Relaxed structures from a DFT study of these cases:
- HfCl4 adsorbed on a full inhibitor layer of octylphosphonic acid (bound by OctPO3H2 + OH* → PC8H18O3* + H2O; 4.1 per nm²) on amorphous SiO2 with 4.1 OH per nm²
- the reaction [C8H17O3P]H* + HfCl4 → [C8H17O3P]HfCl3* + HCl at a full inhibitor layer of octylphosphonic acid (bound by OctPO3H2 + OH* → PC8H18O3* + H2O; 4.1 per nm²) on amorphous SiO2 with 4.1 OH per nm²
- HfCl4 adsorbed on a full inhibitor layer of octylphosphonic acid (bound by OctPO3H2 + OH* → PC8H18O3* + H2O; 4.1 per nm²), less one molecule per cell, on amorphous SiO2 with 4.1 OH per nm²
- the reaction O-H* + HfCl4 → O-HfCl3* + HCl at a full inhibitor layer of octylphosphonic acid (bound by OctPO3H2 + OH* → PC8H18O3* + H2O; 4.1 per nm²), less one molecule per cell, on amorphous SiO2 with 4.1 OH per nm²
- the reaction [C8H17O3P]H* + HfCl4 → [C8H17O3P]HfCl3* + HCl at a full inhibitor layer of octylphosphonic acid (bound by OctPO3H2 + OH* → PC8H18O3* + H2O; 4.1 per nm²), less one molecule per cell, on amorphous SiO2 with 4.1 OH per nm²

They can include metastable forms and reference structures, such as a clean host or a free molecule. Learned potentials proposed many of the starting structures, and made any amorphous part.

A slab (C40Cl4H97HfO70P5Si29), relaxed in r2SCAN+rVV10 with the first 34 atoms held:
246
Lattice="12.0481 0 0 -0.1842 12.0409 0 0 0 35" pbc="T T F"
H 6.495 8.504 6
H 1.397 2.37 6.221
H 5.891 4.253 6.189
H 11.44 11.547 6.236
O 0.269 11.591 6.618
O 0.771 2.226 6.933
O 8.161 3.645 7.092
H 10.633 4.226 7.212
Si 6.606 3.958 7.436
Si 6.571 8.685 7.449
Si 0.771 0.764 7.654
O 7.192 10.182 7.743
H 2.94 4.14 7.884
Si 9.444 3.98 8.027
O 5.941 2.668 8.147
O 7.549 7.546 8.092
O 5.076 8.57 8.086
O 2.237 0.405 8.21
O 6.488 5.182 8.481
O 9.145 0.083 8.704
O 11.695 0.874 8.784
O 9.067 5.368 8.81
O 3.884 10.753 8.875
O 9.703 2.679 8.951
Si 7.654 6.183 8.968
Si 7.948 10.878 9.001
Si 3.326 0.06 9.346
Si 10.2 1.178 9.301
Si 4.285 9.267 9.312
O 8.806 9.659 9.647
O 2.968 8.441 9.835
O 6.863 11.426 10.101
O 5.329 9.28 10.562
O 2.308 11.819 10.685
Si 2.99 4.29 9.327
O 2.936 5.881 9.492
O 4.471 1.17 9.665
Si 5.358 2.529 9.683
O 4.371 3.762 9.976
O 1.786 3.538 10.111
O 7.349 6.427 10.55
Si 2.827 7.03 10.59
O 10.281 1.073 10.905
O 6.472 2.653 10.891
Si 9.227 9.468 11.197
O 1.384 6.865 11.315
O 10.737 9.963 11.391
O 11.696 3.245 11.498
Si 1.265 3.305 11.631
O 4.134 7.02 11.566
O 9.005 7.976 11.739
Si 7.115 11.453 11.699
O 8.996 3.168 11.752
Si 10.411 2.36 11.892
Si 4.951 8.397 11.907
Si 7.666 7.086 11.997
Si 2.001 0.308 12.125
O 7.813 0.862 12.148
Si 7.569 2.458 12.084
O 8.267 10.414 12.079
O 1.95 1.936 12.213
O 0.311 11.838 12.288
O 6.397 8.001 12.506
O 1.631 4.599 12.554
Si 1.11 6.127 12.742
Si 11.454 10.582 12.693
O 5.861 11.065 12.651
O 3.903 9.213 12.845
O 7.953 6.088 13.222
O 0.302 9.351 13.233
O 11.621 6.167 13.299
O 2.72 11.611 13.263
O 10.666 1.846 13.386
O 7.285 2.814 13.673
O 10.374 11.195 13.743
O 1.877 7.14 13.776
Si 3.296 10.249 13.934
Si 1.099 8.47 14.33
Si 5.898 11.157 14.278
Si 10.389 0.635 14.416
O 4.104 4.74 14.483
O 6.259 0.652 14.618
H 3.186 4.507 14.774
Si 11.086 6.62 14.785
O 9.556 7.013 14.832
O 7.119 10.192 14.804
O 8.853 0.888 14.905
Si 7.456 1.697 14.858
O 6.249 5.864 14.911
Si 7.943 6.373 14.858
O 2.225 9.484 14.892
O 4.523 10.636 14.909
O -0.041 7.882 15.328
O 1.575 4.265 15.388
H 9.874 9.652 15.438
H 4.223 7.648 15.497
O 11.443 0.655 15.622
P 4.969 5.406 15.607
O 7.424 7.838 15.614
O 11.366 5.401 15.845
O 8.379 5.164 15.93
H 11.66 1.526 16.01
P 7.609 9.306 15.99
H 2.996 6.572 16.127
C 4.057 6.834 16.209
P 0.457 4.421 16.34
C 9.256 9.894 16.303
H 9.084 10.978 16.274
O 7.185 2.215 16.397
O 11.701 3.106 16.627
O 5.213 4.441 16.753
H 10.751 3.319 17.03
H 4.869 2.876 17.061
H 11.791 10.583 17.13
H 3.738 9.288 17.245
O 6.716 9.538 17.225
O 4.886 1.913 17.339
O 6.252 11.953 17.287
P 8.645 4.874 17.442
H 6.494 10.541 17.368
P 6.349 1.383 17.482
H 6.425 4.645 17.548
O 9.488 3.651 17.6
C 4.38 7.277 17.636
H 10.411 8.57 17.556
C 9.958 9.558 17.619
H 5.449 7.488 17.738
H 3.03 4.396 17.784
H 10.392 6.43 17.824
C 0.98 5.014 17.947
H 1.236 6.077 17.879
C 11.036 10.595 17.923
H 10.588 11.594 17.882
H 2.506 8.284 17.982
C 3.58 8.523 18.012
O 7.256 4.801 18.143
H 8.806 7.15 18.121
H 1.969 3.126 18.346
C 9.414 6.256 18.278
H 4.158 6.454 18.321
C 2.179 4.198 18.439
H 9.233 9.539 18.439
H 9.044 1.704 18.613
H 0.129 4.923 18.633
H 1.543 11.379 18.889
C 6.948 1.83 19.095
H 6.847 2.911 19.202
H 0.44 0.443 19.32
H 0.129 9.431 19.35
C 11.7 10.418 19.28
C 8.38 1.401 19.425
C 3.933 9.117 19.372
H 4.978 9.443 19.353
H 8.441 0.309 19.509
H 3.335 10.022 19.525
H 4.692 4.565 19.644
C 0.686 11.504 19.563
H 6.23 1.371 19.786
C 9.561 5.971 19.779
C 2.555 4.523 19.877
H 9.934 4.952 19.928
H 4.053 2.974 20.007
H 2.508 5.608 20.03
H 11.528 6.776 20.144
H 10.931 10.44 20.064
H 10.803 2.737 20.212
H 8.571 6.006 20.245
H 10.253 7.977 20.187
C 3.949 4.038 20.256
Cl 7.475 8.871 20.398
C 10.497 6.951 20.48
H 4.346 7.293 20.471
H 1.815 4.089 20.559
H 2.674 7.831 20.555
C 3.714 8.185 20.559
H 3.351 0.193 20.725
C 8.823 2.076 20.719
H 8.466 3.113 20.705
H 10.762 1.115 20.881
H 2.155 1.457 20.903
C 10.323 2.114 20.979
C 1.155 11.515 21.012
C 2.455 0.475 21.291
H 1.482 10.506 21.299
H 6.326 4.746 21.525
H 8.319 1.606 21.573
C 4.242 4.262 21.733
H 0.3 11.745 21.662
H 6.025 3.052 21.859
H 0.09 4.101 21.948
C 3.985 8.868 21.891
H 5.036 9.205 21.9
H 3.933 5.278 22.007
C 10.42 6.829 21.995
H 3.402 9.794 21.952
C 5.699 4.068 22.121
H 3.61 3.592 22.327
H 10.521 5.776 22.287
H 9.413 7.124 22.322
H 0.7 2.508 22.352
C 10.589 2.68 22.372
H 11.442 8.686 22.367
Hf 7.514 9.986 22.412
H 0.411 7.266 22.525
Cl 6.076 11.792 22.51
C 11.979 3.243 22.616
H 9.866 3.482 22.561
Cl 9.609 10.9 22.641
C 11.456 7.657 22.745
C 2.788 0.587 22.773
H 3.569 1.328 22.959
H 2.763 7.513 23.015
H 10.369 1.906 23.119
C 3.73 8.017 23.125
H 4.48 7.222 23.182
H 2.954 11.674 23.174
H 1.906 0.878 23.351
H 8.026 4.911 23.416
C 5.952 4.313 23.604
H 1.507 5.302 23.649
H 7.803 3.196 23.764
H 0.521 10.115 23.823
H 5.581 5.31 23.871
C 7.421 4.197 23.983
C 0.11 3.694 24.061
H 2.277 3.795 24.138
Cl 7.257 8.474 24.135
H 5.359 3.603 24.192
H 11.309 4.333 24.332
C 1.412 4.439 24.315
C 11.213 7.637 24.251
C 3.734 8.839 24.408
H 2.912 9.555 24.406
H 10.229 8.075 24.457
H 4.66 9.405 24.514
H 11.153 6.593 24.578
H 0.047 2.82 24.719
H 1.201 7.925 24.872
C 0.258 9.866 24.854
H 7.584 4.393 25.044
C 0.219 8.359 25.084
H 11.332 10.314 25.062
H 1.474 4.804 25.343
H 3.628 8.209 25.293
H 0.99 10.348 25.505
H 0.024 8.165 26.143

A slab (C40H97O70P5Si29), relaxed in r2SCAN+rVV10 with the first 34 atoms held:
241
Lattice="12.0481 0 0 -0.1842 12.0409 0 0 0 35" pbc="T T F"
H 6.495 8.504 6
H 1.397 2.37 6.221
H 5.891 4.253 6.189
H 11.44 11.547 6.236
O 0.269 11.591 6.618
O 0.771 2.226 6.933
O 8.161 3.645 7.092
H 10.633 4.226 7.212
Si 6.606 3.958 7.436
Si 6.571 8.685 7.449
Si 0.771 0.764 7.654
O 7.192 10.182 7.743
H 2.94 4.14 7.884
Si 9.444 3.98 8.027
O 5.941 2.668 8.147
O 7.549 7.546 8.092
O 5.076 8.57 8.086
O 2.237 0.405 8.21
O 6.488 5.182 8.481
O 9.145 0.083 8.704
O 11.695 0.874 8.784
O 9.067 5.368 8.81
O 3.884 10.753 8.875
O 9.703 2.679 8.951
Si 7.654 6.183 8.968
Si 7.948 10.878 9.001
Si 3.326 0.06 9.346
Si 10.2 1.178 9.301
Si 4.285 9.267 9.312
O 8.806 9.659 9.647
O 2.968 8.441 9.835
O 6.863 11.426 10.101
O 5.329 9.28 10.562
O 2.308 11.819 10.685
Si 2.988 4.292 9.327
O 2.933 5.883 9.487
O 4.469 1.171 9.665
Si 5.355 2.531 9.681
O 4.369 3.764 9.975
O 1.785 3.545 10.119
O 7.351 6.431 10.549
Si 2.827 7.029 10.59
O 10.28 1.075 10.907
O 6.47 2.658 10.885
Si 9.232 9.474 11.197
O 1.387 6.856 11.321
O 10.74 9.973 11.398
O 11.699 3.243 11.502
Si 1.267 3.304 11.637
O 4.138 7.017 11.561
O 8.992 3.17 11.749
O 9.008 7.982 11.739
Si 7.116 11.452 11.698
Si 10.408 2.364 11.893
Si 4.951 8.395 11.905
Si 7.668 7.092 11.994
Si 2.01 0.307 12.129
O 7.802 0.866 12.147
Si 7.563 2.463 12.079
O 8.278 10.424 12.078
O 1.957 1.936 12.215
O 0.319 11.84 12.299
O 6.399 8.004 12.505
O 1.629 4.592 12.571
O 5.87 11.04 12.649
Si 11.452 10.594 12.704
Si 1.111 6.123 12.751
O 3.893 9.204 12.837
O 7.958 6.092 13.216
O 11.625 6.153 13.317
O 0.285 9.356 13.254
O 2.732 11.609 13.264
O 10.656 1.86 13.392
O 7.269 2.823 13.664
O 1.876 7.144 13.778
O 10.377 11.219 13.753
Si 3.3 10.241 13.933
Si 1.095 8.47 14.338
Si 5.906 11.148 14.275
Si 10.369 0.656 14.426
O 4.07 4.781 14.424
O 6.232 0.655 14.577
H 3.166 4.524 14.736
Si 7.424 1.698 14.842
Si 11.087 6.607 14.802
O 9.556 6.992 14.846
O 7.156 10.226 14.814
O 8.826 0.896 14.899
O 6.229 5.889 14.881
Si 7.934 6.376 14.85
O 2.224 9.485 14.894
O 4.539 10.605 14.902
O -0.038 7.871 15.338
H 9.939 9.598 15.379
O 1.579 4.271 15.457
H 4.181 7.65 15.459
P 4.943 5.419 15.557
O 7.428 7.857 15.593
O 11.397 0.696 15.654
O 8.333 5.151 15.919
O 11.36 5.4 15.878
H 11.619 1.568 16.037
P 7.668 9.319 15.976
H 3.003 6.592 16.213
C 4.068 6.848 16.195
H 9.209 10.938 16.248
C 9.341 9.849 16.254
O 7.126 2.197 16.38
P 0.459 4.445 16.404
O 11.71 3.132 16.724
O 5.172 4.431 16.686
H -0.097 10.295 16.946
H 4.86 2.907 17.101
H 10.746 3.345 17.09
H 4.135 9.362 17.192
O 6.839 9.585 17.243
O 6.111 11.933 17.222
H 6.535 10.58 17.344
O 4.876 1.966 17.449
P 8.575 4.85 17.434
P 6.313 1.359 17.479
H 6.356 4.603 17.498
H 10.404 8.438 17.494
O 9.447 3.649 17.605
C 4.547 7.295 17.575
H 5.637 7.393 17.581
C 10.057 9.468 17.552
H 2.98 4.35 17.831
H 10.275 6.433 17.845
C 11.25 10.391 17.782
H 10.906 11.429 17.754
H 1.257 6.148 17.875
C 0.975 5.095 17.995
H 2.839 8.533 18.03
C 3.934 8.631 17.979
O 7.181 4.724 18.114
H 8.671 7.143 18.058
H 9.016 1.303 18.18
C 9.284 6.263 18.268
H 4.305 6.515 18.303
H 9.365 9.538 18.398
C 2.15 4.276 18.539
H 1.876 3.215 18.573
H 0.114 5.06 18.673
H 1.928 10.857 18.653
H 0.951 0.093 18.926
C 7.084 1.7 19.044
C 8.505 1.136 19.133
H 11.084 1.59 19.055
C -0.069 10.161 19.099
H 7.09 2.781 19.185
H 0.304 9.131 19.161
H 8.472 0.053 19.297
H 5.556 9.14 19.292
C 4.461 9.161 19.308
C 1.084 11.148 19.288
H 4.178 10.213 19.41
H 4.704 4.4 19.482
H 6.421 1.273 19.804
C 9.383 6.029 19.779
C 2.63 4.727 19.913
H 2.712 5.821 19.927
H 11.267 10.274 19.927
H 9.762 5.018 19.967
H 11.31 6.943 20.049
C 10.805 1.531 20.113
H 9.166 2.908 20.118
C 9.315 1.829 20.225
H 3.918 3.023 20.216
H 8.38 6.069 20.219
C 3.985 4.117 20.26
H 9.971 8.051 20.26
H 11.006 0.5 20.428
H 2.523 1.216 20.428
H 4.224 7.339 20.432
H 3.55 12.003 20.419
H 11.506 3.515 20.534
C 10.3 7.028 20.472
C 3.964 8.398 20.526
H 2.866 8.437 20.554
H 0.696 2.282 20.658
H 1.888 4.468 20.678
C 1.538 11.291 20.735
C 2.821 0.289 20.929
C 11.695 2.493 20.893
H 6.575 4.295 21.01
H 1.875 10.323 21.127
H 8.929 1.556 21.214
H 0.674 11.578 21.35
C 4.531 4.548 21.614
H 4.535 5.642 21.666
C 4.528 8.932 21.836
H 4.472 10.028 21.836
H 5.942 2.946 21.933
C 5.944 4.043 21.872
H 5.596 8.685 21.899
C 10.364 6.812 21.977
H 10.551 5.751 22.183
H 0.375 7.344 22.296
C 3.111 0.569 22.397
C 11.519 2.462 22.405
H 3.861 4.211 22.416
H 9.383 7.034 22.418
H 11.312 8.699 22.378
H 3.887 1.329 22.522
H 8.618 4.269 22.505
H 10.485 2.71 22.67
H 0.244 4.437 22.747
C 11.434 7.648 22.665
H 11.69 1.44 22.77
H 2.211 0.923 22.907
H 1.448 3.174 22.862
H 3.258 11.704 22.913
H 6.61 5.714 23.041
H 3.798 7.302 23.04
H 2.749 8.703 22.998
C 0.412 3.421 23.124
C 6.577 4.621 23.131
C 3.8 8.398 23.062
C 7.981 4.083 23.374
H 7.962 3.003 23.54
H 0.785 9.914 23.621
H 5.939 4.409 23.996
H 8.455 4.548 24.24
C 11.392 7.509 24.183
H 11.38 6.442 24.437
C 4.395 8.884 24.376
H 4.378 9.976 24.434
H 5.436 8.566 24.475
C 0.243 3.4 24.636
H 1.442 7.698 24.6
H 10.444 7.921 24.552
C 0.602 9.681 24.673
H 11.266 3.655 24.916
C 0.508 8.178 24.911
H 0.458 2.408 25.04
H 11.723 10.18 24.966
H 0.91 4.112 25.127
H 3.846 8.495 25.235
H 1.418 10.122 25.249
H 0.411 7.989 25.984

A slab (C40H97O70P5Si29), relaxed in r2SCAN+rVV10 with the first 34 atoms held:
241
Lattice="12.0481 0 0 -0.1842 12.0409 0 0 0 35" pbc="T T F"
H 6.495 8.504 6
H 1.397 2.37 6.221
H 5.891 4.253 6.189
H 11.44 11.547 6.236
O 0.269 11.591 6.618
O 0.771 2.226 6.933
O 8.161 3.645 7.092
H 10.633 4.226 7.212
Si 6.606 3.958 7.436
Si 6.571 8.685 7.449
Si 0.771 0.764 7.654
O 7.192 10.182 7.743
H 2.94 4.14 7.884
Si 9.444 3.98 8.027
O 5.941 2.668 8.147
O 7.549 7.546 8.092
O 5.076 8.57 8.086
O 2.237 0.405 8.21
O 6.488 5.182 8.481
O 9.145 0.083 8.704
O 11.695 0.874 8.784
O 9.067 5.368 8.81
O 3.884 10.753 8.875
O 9.703 2.679 8.951
Si 7.654 6.183 8.968
Si 7.948 10.878 9.001
Si 3.326 0.06 9.346
Si 10.2 1.178 9.301
Si 4.285 9.267 9.312
O 8.806 9.659 9.647
O 2.968 8.441 9.835
O 6.863 11.426 10.101
O 5.329 9.28 10.562
O 2.308 11.819 10.685
Si 2.993 4.289 9.326
O 2.944 5.88 9.488
O 4.471 1.17 9.666
Si 5.359 2.529 9.681
O 4.373 3.761 9.978
O 1.788 3.538 10.109
O 7.345 6.426 10.549
Si 2.824 7.029 10.585
O 10.281 1.073 10.908
O 6.481 2.657 10.879
Si 9.21 9.465 11.202
O 1.375 6.861 11.296
O 10.719 9.962 11.393
O 11.7 3.241 11.494
Si 1.268 3.303 11.628
O 4.124 7.022 11.571
Si 7.105 11.459 11.7
O 9.006 3.166 11.768
O 8.992 7.973 11.751
Si 10.42 2.355 11.902
Si 4.946 8.396 11.908
Si 7.655 7.077 12.001
Si 1.996 0.31 12.119
O 7.817 0.866 12.141
Si 7.571 2.461 12.075
O 8.244 10.406 12.085
O 1.953 1.938 12.214
O 0.303 11.843 12.257
O 6.389 7.997 12.508
O 1.628 4.599 12.55
Si 1.094 6.124 12.721
Si 11.454 10.59 12.678
O 5.837 11.109 12.651
O 3.905 9.218 12.85
O 7.925 6.066 13.219
O 0.298 9.358 13.223
O 11.601 6.164 13.261
O 2.693 11.604 13.266
O 10.698 1.854 13.402
O 7.26 2.818 13.656
O 10.394 11.218 13.736
O 1.861 7.132 13.759
Si 3.277 10.245 13.935
Si 1.081 8.458 14.316
Si 5.865 11.184 14.279
Si 10.382 0.644 14.424
O 4.085 4.68 14.505
O 6.231 0.671 14.662
O 8.828 0.877 14.848
Si 7.444 1.709 14.843
H 3.168 4.446 14.8
Si 11.06 6.595 14.753
O 9.529 6.981 14.82
O 7.07 10.188 14.776
O 6.228 5.819 14.909
Si 7.914 6.346 14.859
O 2.21 9.466 14.887
O 4.492 10.661 14.912
H 9.773 9.567 15.173
O -0.067 7.857 15.297
O 1.551 4.19 15.397
H 4.174 7.594 15.429
P 4.949 5.369 15.614
O 7.381 7.833 15.572
O 11.356 0.647 15.7
O 11.339 5.359 15.788
P 7.608 9.299 15.938
O 8.344 5.172 15.982
H 9.117 10.944 16.033
H 11.575 1.512 16.1
C 9.28 9.863 16.097
H 2.982 6.541 16.16
C 4.044 6.813 16.185
P 0.442 4.425 16.343
O 7.259 2.276 16.373
O 11.691 3.129 16.734
O 5.194 4.435 16.784
H 3.676 9.274 17.131
H 11.114 10.118 17.052
H 10.773 3.389 17.161
O 6.79 9.564 17.215
C 10.179 9.611 17.3
O 6.454 12.003 17.33
H 5.09 2.901 17.365
H 10.43 8.557 17.389
H 6.631 10.581 17.375
P 8.596 4.965 17.515
P 6.66 1.427 17.591
H 6.379 4.657 17.578
C 4.437 7.314 17.574
H 5.506 7.541 17.602
H 1.216 6.219 17.698
O 5.222 2.006 17.79
O 9.536 3.837 17.78
H 2.995 4.49 17.848
H 10.179 6.693 17.843
H 8.517 7.283 17.84
C 0.955 5.171 17.884
C 3.651 8.568 17.965
H 2.592 8.304 18.109
O 7.206 4.776 18.192
C 9.176 6.502 18.228
H 4.274 6.511 18.296
C 2.128 4.415 18.509
H 0.086 5.166 18.547
H 9.264 11.166 18.476
H 0.133 11.257 18.458
H 1.889 3.348 18.573
C 9.656 10.151 18.626
H 8.697 1.626 18.735
C 7.655 1.773 19.028
H 8.811 9.548 18.971
H 5.225 9.561 19.003
C 4.193 9.27 19.207
H 2.421 0.44 19.319
H 7.548 2.831 19.267
H 3.643 10.206 19.36
H 11.426 0.232 19.528
C 11.765 11.31 19.47
H 4.616 4.632 19.677
H 11.273 9.22 19.709
C 10.753 10.189 19.689
C 9.167 6.544 19.766
C 2.498 4.932 19.894
H 2.565 6.028 19.875
H 11.299 6.624 19.949
H 7.377 11.905 20.046
H 8.99 7.581 20.069
C 7.267 0.904 20.229
H 10.634 5.018 20.224
H 8.32 5.969 20.154
C 1.99 0.44 20.327
H 6.178 0.9 20.349
H 3.76 3.25 20.312
H 4.455 7.415 20.277
H 6.806 9.069 20.291
H 1.414 1.37 20.412
C 3.818 4.344 20.373
C 10.465 6.085 20.416
H 1.427 10.362 20.371
C 4.152 8.446 20.491
C 0.858 11.296 20.475
H 1.7 4.688 20.605
H 9.823 1.976 20.693
H 10.301 10.308 20.681
H 3.12 8.391 20.859
H 3.771 1.28 21.258
H 6.7 7.627 21.277
C 6.548 8.712 21.295
H 3.516 11.56 21.278
C 3.1 0.426 21.367
H 9.791 0.378 21.423
C 7.904 1.42 21.518
C 9.427 1.407 21.543
H 6.293 4.309 21.492
H 0.449 11.287 21.494
C 5.076 8.994 21.577
H 7.565 2.447 21.687
H 4.93 10.076 21.678
C 4.216 4.75 21.786
H 4.326 5.839 21.837
C 10.5 6.365 21.913
H 0.563 6.711 21.939
H 11.93 2.509 22.078
H 10.197 7.407 22.081
H 8.527 9.12 22.107
H 5.358 2.984 22.159
C 5.506 4.068 22.221
C 7.48 9.35 22.315
H 7.373 10.439 22.312
H 2.69 0.452 22.379
H 7.528 0.832 22.364
H 9.756 5.747 22.43
H 3.412 4.492 22.488
H 0.114 5.097 22.452
C 11.875 6.154 22.53
H 4.811 8.562 22.549
H 11.846 0.929 22.83
C 9.98 1.997 22.835
C 11.498 1.965 22.928
H 9.632 3.035 22.93
H 7.323 6.037 23.038
H 2.532 7.023 22.966
H 7.257 8.999 23.326
H 2.001 2.894 23.495
H 5.723 6.589 23.528
C 5.992 4.428 23.623
H 9.554 1.458 23.69
C 6.506 5.859 23.743
H 6.792 3.737 23.909
C -0.101 6.592 23.988
C 2.366 7.255 24.02
H 11.678 7.654 24.054
H 2.109 8.316 24.089
C -0.014 2.553 24.228
H 11.738 3.606 24.296
H 5.178 4.265 24.338
H 1.802 1.382 24.377
C 1.499 2.431 24.35
H 1.553 5.329 24.537
H 3.317 7.108 24.537
H 11.184 6.05 24.559
C 1.271 6.384 24.627
H 6.886 6.065 24.746
H 11.556 2.048 25.074
H 1.874 2.908 25.257
H 1.201 6.591 25.699

A slab (C40Cl4H97HfO70P5Si29), relaxed in r2SCAN+rVV10 with the first 34 atoms held:
246
Lattice="12.0481 0 0 -0.1842 12.0409 0 0 0 35" pbc="T T F"
H 6.495 8.504 6
H 1.397 2.37 6.221
H 5.891 4.253 6.189
H 11.44 11.547 6.236
O 0.269 11.591 6.618
O 0.771 2.226 6.933
O 8.161 3.645 7.092
H 10.633 4.226 7.212
Si 6.606 3.958 7.436
Si 6.571 8.685 7.449
Si 0.771 0.764 7.654
O 7.192 10.182 7.743
H 2.94 4.14 7.884
Si 9.444 3.98 8.027
O 5.941 2.668 8.147
O 7.549 7.546 8.092
O 5.076 8.57 8.086
O 2.237 0.405 8.21
O 6.488 5.182 8.481
O 9.145 0.083 8.704
O 11.695 0.874 8.784
O 9.067 5.368 8.81
O 3.884 10.753 8.875
O 9.703 2.679 8.951
Si 7.654 6.183 8.968
Si 7.948 10.878 9.001
Si 3.326 0.06 9.346
Si 10.2 1.178 9.301
Si 4.285 9.267 9.312
O 8.806 9.659 9.647
O 2.968 8.441 9.835
O 6.863 11.426 10.101
O 5.329 9.28 10.562
O 2.308 11.819 10.685
Si 2.994 4.306 9.324
O 2.967 5.899 9.459
O 4.471 1.17 9.665
Si 5.352 2.532 9.674
O 4.368 3.763 9.977
O 1.786 3.59 10.132
O 7.357 6.426 10.55
Si 2.827 7.023 10.583
O 10.285 1.083 10.91
O 6.484 2.668 10.859
Si 9.222 9.487 11.206
O 1.384 6.798 11.296
O 10.72 10.008 11.439
O 11.712 3.247 11.506
Si 1.283 3.311 11.649
O 4.137 7.013 11.556
O 9.006 7.99 11.742
Si 7.109 11.473 11.695
O 9.005 3.18 11.768
Si 10.422 2.374 11.892
Si 4.953 8.388 11.901
Si 7.67 7.093 11.992
Si 2.022 0.304 12.134
O 7.815 0.885 12.136
Si 7.564 2.479 12.058
O 8.258 10.433 12.084
O 1.974 1.933 12.187
O 0.327 11.849 12.324
O 6.402 8.003 12.5
O 1.628 4.575 12.621
O 5.843 11.115 12.637
Si 11.451 10.614 12.741
Si 1.109 6.115 12.758
O 3.926 9.204 12.846
O 7.942 6.092 13.221
O 2.748 11.58 13.241
O 11.626 6.136 13.335
O 0.242 9.369 13.316
O 10.685 1.873 13.401
O 7.212 2.857 13.625
O 1.877 7.178 13.725
O 10.403 11.27 13.814
Si 3.311 10.229 13.94
Si 5.88 11.202 14.263
Si 10.279 0.704 14.414
O 3.966 5.078 14.45
Si 1.094 8.462 14.356
O 6.152 0.708 14.615
O 8.737 0.926 14.834
Si 7.346 1.757 14.822
H 3.046 4.901 14.81
Si 7.956 6.428 14.844
Si 11.075 6.6 14.815
O 9.556 7.056 14.801
O 7.166 10.295 14.752
O 6.262 5.866 14.947
O 2.253 9.448 14.882
O 4.545 10.612 14.911
O -0.012 7.824 15.363
H 9.852 9.766 15.446
Cl 2.339 1.819 15.477
O 7.408 7.912 15.522
O 1.658 4.964 15.645
P 4.913 5.569 15.573
H 4.407 7.865 15.664
O 11.114 0.903 15.815
O 11.225 5.369 15.901
P 7.598 9.374 15.936
O 8.395 5.246 15.958
O 7.131 2.331 16.345
C 9.243 9.911 16.338
H 3.153 6.87 16.383
C 4.237 7.029 16.351
H 9.076 10.991 16.449
H 10.527 0.878 16.612
O 4.99 4.427 16.624
P 0.509 4.783 16.564
O 0.097 3.346 16.954
H 4.709 2.585 17.083
O 6.648 9.603 17.118
H 5.856 4.512 17.239
Cl 1.104 11.094 17.201
Hf 0.829 1.4 17.26
H 6.538 10.622 17.316
O 6.596 12.028 17.261
H 10.188 3.692 17.368
H 10.214 8.338 17.439
P 6.504 1.427 17.517
O 4.972 1.738 17.492
P 8.347 4.933 17.48
H 4.01 9.357 17.507
C 9.977 9.393 17.576
H 10.938 9.91 17.571
O 9.27 3.684 17.702
C 4.776 7.368 17.745
H 5.847 7.564 17.694
O 6.974 4.647 17.99
H 0.589 6.727 17.965
C 0.704 5.648 18.122
H 8.402 7.168 18.063
H 10.013 6.477 18.219
H 2.815 5.957 18.327
C 4.053 8.6 18.296
C 8.957 6.302 18.434
H 4.659 6.51 18.41
H 2.351 4.286 18.464
H 3.007 8.339 18.512
Cl 10.794 1.052 18.612
C 2.058 5.3 18.749
H 11.936 5.312 18.767
C 9.295 9.63 18.92
H 8.256 1.793 19.015
H 8.336 9.102 18.963
H 9.055 10.696 19.02
C 7.17 1.877 19.102
Cl 2.083 1.809 19.201
H 6.932 2.918 19.315
H 5.743 9.433 19.322
C 4.691 9.221 19.536
H 0.025 10.02 19.505
H 4.214 10.191 19.72
C 8.709 6.132 19.945
H 10.485 8.152 19.938
H 6.65 11.952 19.96
H 7.789 5.564 20.111
C 10.164 9.188 20.098
C 6.619 0.957 20.204
H 5.53 1.055 20.247
C 2.1 5.389 20.269
H 4.253 5.361 20.259
H 10.022 4.459 20.39
H 10.794 6.037 20.423
H 8.53 7.125 20.361
C 11.4 10.034 20.368
H 11.11 11.081 20.499
H 3.512 3.806 20.561
H 1.935 6.426 20.591
H 1.283 4.793 20.695
C 9.875 5.503 20.696
H 5.05 7.402 20.652
C 3.432 4.873 20.8
C 4.59 8.386 20.806
H 9.256 1.522 20.869
H 3.53 8.199 21.021
H 9.546 9.173 21.004
H 7.128 9.574 21.088
H 2.072 10.239 21.052
H 0.371 8.497 21.493
H 8.697 11.963 21.465
C 7.228 1.297 21.566
C 0.107 9.56 21.602
C 8.717 0.991 21.659
H 7.061 2.36 21.781
H 7.111 8.006 21.875
C 1.368 10.368 21.882
H 1.114 11.434 21.891
C 6.77 9.044 21.978
C 5.245 9.054 22.014
H 4.892 10.091 22.088
H 11.291 1.721 22.154
H 5.779 4.868 22.17
C 9.719 5.597 22.209
H 6.688 0.741 22.341
C 3.642 5.072 22.293
H 4.926 3.379 22.539
H 11.796 5.957 22.536
H 3.624 6.144 22.521
H 9.399 6.616 22.466
H 11.491 9.612 22.477
H 8.92 4.929 22.553
H 11.347 4.273 22.723
H 11.092 0.115 22.823
C 4.953 4.451 22.764
H 2.808 4.624 22.85
C 11.02 5.298 22.943
H 4.919 8.556 22.933
C 10.857 1.172 23.002
C 9.345 1.37 22.994
H 9.123 2.424 23.208
H 2.335 8.929 23.189
C 7.391 9.662 23.224
H 8.483 9.654 23.181
C 2.026 9.978 23.198
H 7.074 10.701 23.344
H 1.361 2.238 23.405
H 2.909 10.583 23.41
H 8.887 0.792 23.806
H 1.398 6.617 23.808
H 1.361 0.583 24.009
H 6.326 6.519 24.016
H 1.329 10.103 24.031
H 7.087 9.118 24.122
C 0.999 1.594 24.213
C 5.26 4.647 24.246
C 11.527 1.63 24.292
H 11.196 2.649 24.521
H 6.136 4.044 24.508
C 10.927 5.488 24.451
H 4.635 6.721 24.475
C 5.52 6.1 24.626
H 10.492 6.474 24.663
H 4.428 4.252 24.841
H 0.71 4.436 24.873
H 10.228 4.752 24.863
C 1.162 6.543 24.872
H 11.18 1.009 25.125
H 1.461 1.931 25.143
C 0.226 5.375 25.164
H 0.709 7.491 25.174
H 2.108 6.439 25.406
H 5.811 6.194 25.673
H 0.058 5.311 26.243
